First-principles data

With r2SCAN+U, fully quasi-harmonic, we obtain for SrMnCl4 (space group I41/a) a r2SCAN+U full-QHA orientation-averaged linear expansion coefficient αL(300 K) of 16.1 ppm/°C.